compound	symmetry	system	method	result
ordered Hf<sub>0.8</sub>Ti<sub>0.2</sub>C	R-3m	-	SCAN	density of states within about 0.4 eV of the Fermi level 0.136 states/eV per atom
IrWO<sub>5</sub>	Amm2	neutral iridium on the tungsten site, 28-atom cell	DFT-r2SCAN	mean outward shift of the defect site's first shell of neighbours 0.038 Å; largest shift of a host atom 0.517 Å